Ca₂CrNbO₆ (space group I4/m) by r2SCAN+U -> mean combined spin moment of each Cr atom and the polarization it induces 3 Bohr magnetons
Ca₂RhPt₃Al₄ (space group P4̄m2) by r²SCAN -> calculated E_g^SOC 0.00 eV
Ti₃Pd₂In₃ (space group Immm) by r²SCAN -> Ti-3d N(E_F) per eV per Ti atom 0.75, Pd-4d N(E_F) per eV per Pd atom 0.32, In-5s N(E_F) per eV per In atom 0.009, In-5p N(E_F) per eV per In atom 0.18
Sr₃Pt₈Au (space group R3m) by r²SCAN -> Sr-4d N(E_F) per eV per Sr atom 0.32, Pt-5d N(E_F) per eV per Pt atom 0.62, Au-5d N(E_F) per eV per Au atom 0.066
Cs₂PtBr₂Cl₂ (space group Pmm2) by r2SCAN+rVV10 -> conduction-band density-of-states effective mass 1.7 m_0, effective density of states for electrons at room temperature 5.4e+19 cm⁻³, ΔE to next CB 2.82 eV, hole effective mass 13 m_0, hole DOS effective mass 13 m_0, effective density of states in the valence band at room temperature 1.1e+21 cm⁻³
BiCuTeO6 (space group P2/c) by r²SCAN -> ρ 6.59 g/cc
HfTeS (space group C2/m) by r2SCAN+rVV10 -> CIE 1976 lightness 67, a* value -2, b* value 10, C* 10
Rb₇GdFe₆O₂(PO₄)₈ (space group P1̄) by r2SCAN+U -> E above hull 0.0 meV/atom, ρ 3.77 g/cc